HSE06 with spin–orbit coupling gives CB electrons in barium aluminum oxide BaAl₂O₄ (Ama2, No. 40) a S at carrier concentration 1e+18 cm⁻³ and T = 600 K of -482 μV/K, a S at carrier concentration 1e+19 cm⁻³ and T = 600 K of -286 μV/K and a S at carrier concentration 1e+20 cm⁻³ and T = 600 K of -115 μV/K.

HSE06 with spin–orbit coupling predicts that free holes in magnesium zinc beryllium oxide MgZn₂BeO₄ (I4̄2m, No. 121) has a S at carrier concentration 1e+18 cm⁻³ and T = 300 K of 646 μV/K, a S at carrier concentration 1e+19 cm⁻³ and T = 300 K of 448 μV/K, a S at carrier concentration 1e+20 cm⁻³ and T = 300 K of 255 μV/K and a S at carrier concentration 1e+21 cm⁻³ and T = 300 K of 103 μV/K.

DFT (r2SCAN) predicts that B2 AuZn (Pm-3m) has an electron–phonon mass-enhancement parameter λ of 0.74, a percentage of the electron-phonon coupling constant λ from the three lowest branches of 86 %, a superconducting transition temperature of 1.4 K, an anisotropic Tc of 1.6 K, a Tc (McMillan) of 1.6 K and an Allen–Dynes Tc of 1.7 K. Experimentally, AuZn (Pm-3m) has a superconducting temperature of 0.4 K (CsCl type).

HSE06 with spin–orbit coupling gives electrons in In5S5Br (Pmn21) a peak thermoelectric power factor per relaxation time at room temperature of 10 ×10¹⁰ W/(m K² s), a peak thermoelectric power factor per relaxation time at 600 K of 20 ×10¹⁰ W/(m K² s) and a peak thermoelectric power factor per relaxation time at 900 K of 27 ×10¹⁰ W/(m K² s).

DFT (r2SCAN) gives cubic Li₂S a centroid of the Li-projected phonon DOS of 344 cm^-1 and a centroid of the S-projected phonon DOS of 215 cm^-1.

DFT (r2SCAN) gives Rb4Ca3H10 (I4/mmm) a Rb c-axis RMS displacement at 298 K of 0.147 Å, a root mean square atomic displacement (Rb, ⊥ c, 298 K) of 0.157 Å, a Ca c-axis RMS displacement at 298 K of 0.112 Å, a root mean square atomic displacement (Ca, ⊥ c, 298 K) of 0.106 Å, a H c-axis RMS displacement at 298 K of 0.207 Å and a root mean square atomic displacement (H, ⊥ c, 298 K) of 0.211 Å.

DFT (r2SCAN) gives the strontium magnesium tungsten nitride SrMg₂WN₄ (Pmn2₁, No. 31) an ω_max of 935 cm^-1, a highest Γ-point LO phonon wavenumber of 935 cm^-1, a ⟨ωph⟩ of 382 cm^-1, a Debye temperature from the mean phonon frequency of 733 K, a largest frequency gap in the phonon band structure of 142 cm^-1 and a zero-point energy of 71.0 meV per atom.

r²SCAN+rVV10 predicts that WTeSe (P3̄m1, No. 164) (at T = 600 K) has a phonon frequency below which 50% of the heat is carried for a grain size of 100 nm of 70 cm^-1 and a phonon frequency below which 90% of the heat is carried for a grain size of 100 nm of 107 cm^-1.